## orthorhombic AuAg (001) surface in No. 51, slab thickness = 15.0 Å
LDA results
remark: doubtful: it includes the strain energy of another functional's geometry
surface energy: 1.22 J/m²

## Al4As3Sb in P3m1, neutral Li interstitial, 64-atom cell
r2SCAN results
largest shift of a host atom: 0.105 Å